Q: What does SCAN give for CuNiAlB₂ [Cmmm, #65] ((1+1) SL) (remark: doubtful: it includes the strain energy of another functional's geometry)?
A: The energy of formation is -0.01 eV per atom.

Task: estimate the r2SCAN result for Pd₃Sn [Pmmn, #59].
Answer: density 11.31 g/cm³, mean distance to the nearest neighbour 2.792 Å, lattice constant a 4.632 Å, lattice constant b 5.769 Å, lattice constant c 4.811 Å and mean distance from Pd to its 12 nearest neighbours 2.836 Å

Q: What does TM give for YZrCoNiAl [Pmm2, #25] ((2+2) SL)?
A: The density of states within about 0.4 eV of the Fermi level is 0.953 states/eV per atom.

Task: estimate the PET-MAD-S 1.6 (machine-learned potential) result for TiNbW₂C₃ [Cm, #8] ((1+1) SL).
Answer: volume 11.5 Å³ per atom

Task: estimate the r2SCAN result for ordered NbMo₂.₅W₂.₅ [P2/m, #10] ((1+1) SL).
Answer: theoretical band gap 0.00 eV

Task: estimate the MACE-MPA-0 (machine-learned potential) result for CoPtCu [C2/m, #12].
Answer: volume 13.1 Å³ per atom

Task: estimate the AM05 result for L12 Pt₃Sn.
Answer: density of states within about 0.4 eV of the Fermi level 0.344 states/eV per atom

Task: estimate the r2SCAN+rVV10 result for V6RhGa [Pm-3] (remark: doubtful: it includes the strain energy of another functional's geometry).
Answer: energy of formation -0.31 eV per atom

Q: What does SevenNet-l3i5 (machine-learned potential) give for TaMoRh₂ [P4/mmm, #123] ((3+3) SL)?
A: The energy of formation is -0.29 eV per atom.

Task: estimate the r2SCAN result for ordered Ta₀.₅Nb₀.₅RuCoPt [Pmmm, #47] ((2+2) SL).
Answer: mean distance from Ta to its 12 nearest neighbours 2.704 Å

Task: estimate the MACE-MPA-0 (machine-learned potential) result for YLuBiO₂ [Cmmm, #65] ((1+1) SL).
Answer: shear modulus (Hill average) 23.94 GPa, Young's modulus (Hill average) 63.92 GPa, Poisson's ratio (Hill average) 0.335, longitudinal speed of sound in a polycrystal 3.381 km/s, transverse speed of sound in a polycrystal 1.683 km/s and elastic Debye temperature 207.7 K

Q: What does PBEsol give for Au3PdIn [P3m1]?
A: The volume is 19.2 Å³ per atom.

Q: What does optB88-vdW give for V₂CGe MAX phase (remark: doubtful: it includes the strain energy of another functional's geometry)?
A: The energy of formation is -0.52 eV per atom.

Q: What does PBEsol give for TiNi2Ge2 [I4/mmm]?
A: The volume is 13.7 Å³ per atom.

Q: What does MS-B86bl give for IrCo2Ni2 [P4/m] (1 + 1 superlattice)?
A: The net moment is 1.09 μB per atom.

Q: What does r2SCAN give for YScN₂ [P4/mmm, #123] ((3+3) SL)?
A: The shear modulus (Hill average) is 140.7 GPa, the Young's modulus (Hill average) is 336.0 GPa, the Poisson's ratio (Hill average) is 0.194, the longitudinal speed of sound in a polycrystal is 8.523 km/s, the transverse speed of sound in a polycrystal is 5.252 km/s and the elastic Debye temperature is 730.4 K.